Crystal, Space group, Case, Method, Remark, Result
porous organosilicate glass (SiCOH) with a CH3:Si ratio of 2:3 (Si₂₇C₁₈O₄₅H₅₄ model), -, "one CO molecule, energetically preferred site in one glass model, centered 3.28 Å from the nearest atom of the unperturbed network, closest approach C–H at 3.03 Å", r2SCAN on r2SCAN+rVV10 geometries, not checked against measurements; the glass is a bond-switching model, "insertion energy (from the gas phase, negative when bound) -0.10 eV"
NiAl, "Pm3̄m, No. 221", "B interstitial defect, energetically preferred site, surrounded by 2 Ni and 4 Al, B chemical potential from rhombohedral α-B", RPBE on rescaled r2SCAN geometries, not checked against measurements, dissolution energy neglecting zero-point vibrations 2.61 eV
RhAl, "Pm3̄m, No. 221", "F interstitial defect, ground-state configuration, F adjacent to 2 Al, F₂ gas as the F reservoir", DFT-r2SCAN, not checked against measurements, dissolution energy neglecting zero-point vibrations 0.85 eV; dissolution energy including zero-point vibrational energy 0.88 eV
MoC, "P6̄m2, No. 187", Cu interstitial defect, RPBE on r2SCAN geometries, not checked against measurements, solution energy of Cu relative to bulk Cu 5.91 eV